Simulation summary

Compound, System, Theory, Remark, Quadrupole coupling C_Q of ¹¹⁵In [MHz]
InGaZnO4 in the amorphous state, "In atom (bonded to 6 O at 2.09 to 2.51 Å), no defects, quench #8", r2SCAN with semicore states, "such values missed their lab check, which had only other elements; a learned potential made the glass", -288